cubic MgIrNiGa (No. 216), calcium replacing magnesium (Ca<sub>Mg</sub>), doped with 25% calcium
functional: r²SCAN
density of states within about 0.4 eV of the Fermi level: 0.392 states/eV per atom

Sc5PSe4 (I4/m), Br substituting for Se, 1 in 12
functional: GGA-PBEsol
density of states within about 0.4 eV of the Fermi level: 0.517 states/eV per atom